amorphous HfO2 between TiN(001) electrodes with 5.2 more O per nm², Hf atom (bonded to 7 O at 2.03 to 2.82 Å; 3.0 Å from the defect's centre; 2.8 Å into the amorphous HfO2 from the electrode's outer plane) at F on N's site (in the electrode's outer plane) in a stack
functional: LAK ΔSCF on r2SCAN geometries
remark: atoms' shifts narrowly missed their lab check; one small model of the interface; the stack has a lower, rebuilt form; includes a wider rearrangement of the stack; atoms move off their sites; a final state screened by an electron from the metal, up to 1 eV under the poorly screened one; the frozen core made Hf's shifts 21% too large in test molecules
change in the same atom's Hf 4f binding energy on introducing the defect: 0.00 eV

monoclinic HfO2 (P21/c), Mg on Hf's site, charge 0, atom: Hf with 6 O at 2.04 to 2.20 Å, 3.7 Å from the defect
functional: HSE06 ΔSCF on r2SCAN geometries
remark: such values missed their lab check, which had only other elements; the frozen core may make Hf's shifts 10 to 20% too large
Hf 4f XPS chemical shift relative to the defect-free host: 0.11 eV